DFT results

According to HSE06 on r2SCAN geometries, the 96 O atoms in reduced-density amorphous InGaZnO4 (ρ = 4.75 g cm⁻³) (quenched, defect-free, sample ID 4) (remark: such values missed their lab check; a learned potential made the glass) has a mean absolute ¹⁷O quadrupolar coupling constant C_Q over all sites of 4.52 MHz, a magnitude of the ¹⁷O quadrupole coupling constant C_Q averaged over the 73 atoms with 3 metal nearest neighbors of 5.05 MHz and a magnitude of the ¹⁷O quadrupole coupling constant C_Q averaged over the 22 atoms with 4 metal nearest neighbors of 2.68 MHz.